{"formula": "ordered GaTe0.75Se0.25", "sg": "P3m1", "case": "+3% uniaxial strain parallel to [0001]", "xc": "r²SCAN", "hole effective mass (harmonic mean over directions) [m_e]": 0.336}
{"formula": "Al2B2N3As", "sg": "Pmm2", "xc": "LDA", "hole effective mass (harmonic mean over directions) [m_e]": 0.654}
{"formula": "MgCdZn2O4", "sg": "Pm", "xc": "vdW-DF-C09", "hole effective mass (harmonic mean over directions) [m_e]": 0.519}
{"formula": "ordered Sn0.5Ge0.5Se2", "case": "2D sheet, strained +2.4% along both in-plane axes", "xc": "LDA", "remark": "doubtful: the gap is so narrow that the bands may be inverted", "hole effective mass (harmonic mean over directions) [m_e]": 0.365}
{"formula": "HfSn2GeO8", "sg": "Imm2", "xc": "PBE", "hole effective mass (harmonic mean over directions) [m_e]": 1.625}
{"formula": "zinc metasilicate", "sg": "R32", "case": "uniaxial [0001] strain of -3%, laterally clamped", "xc": "PBEsol", "remark": "doubtful", "hole effective mass (harmonic mean over directions) [m_e]": 1.264}
{"formula": "Hf2ZrGeO8", "sg": "P2", "xc": "SCAN", "remark": "doubtful", "hole effective mass (harmonic mean over directions) [m_e]": 4.013}
{"formula": "Ca2HfSnO6", "sg": "Pmm2", "xc": "PBEsol", "remark": "doubtful", "hole effective mass (harmonic mean over directions) [m_e]": 1.605}
{"formula": "Ba2HfZrO6", "sg": "P4/mmm", "xc": "revPBE", "remark": "doubtful", "hole effective mass (harmonic mean over directions) [m_e]": 1.206}
{"formula": "Ca2TiSnO6", "sg": "P4/mmm", "xc": "PBE", "remark": "doubtful", "hole effective mass (harmonic mean over directions) [m_e]": 1.186}
{"formula": "Mg2SiCO6", "sg": "R32", "xc": "PBE", "hole effective mass (harmonic mean over directions) [m_e]": 3.640}
{"formula": "ordered Mg0.75Hg0.25F2", "sg": "Pmmm", "xc": "PBEsol", "remark": "doubtful", "hole effective mass (harmonic mean over directions) [m_e]": 1.642}